DFT results

Sn₂HgZnCu₄Se₆Te₂ (space group Cm) | DFT-PBEsol | mean atomic volume 24.7 A^3/atom
RhMo₂V₃ (space group P4/mmm) | SG4 (remark: doubtful: it includes the strain energy of another functional's geometry) | E_f -0.19 eV per atom
Ti4ZnAl11 (space group P4mm) | DFT-PBEsol | average DOS within approximately ±0.4 eV of the Fermi level 0.366 states/eV per atom
FeCoZn (space group I4mm), (110) surface, 10.1 Å film | TM | magnetic moment 1.39 μB/atom